Q: What does r2SCAN on r2SCAN+rVV10 geometries give for a surface Zr atom (bonded to 6 O, and to Cl of the adsorbate; 1.4 Å below the adsorbate-free surface's top heavy atom; one of 4 alike) beside intact adsorbed HfCl4 on bare monoclinic-phase ZrO2 (-111) substrate (adsorbed at an areal density of 0.75/nm²) (remark: partly dissociated, with a bond stretched by over 18%)?
A: The Bader charge of Zr (ground state) is 2.63 e, the Bader charge of Zr (with the core hole, counting its charge) is 2.66 e and the range of the initial-state Zr 3d5/2 shifts over the like atoms (highest less lowest) is 0.22 eV.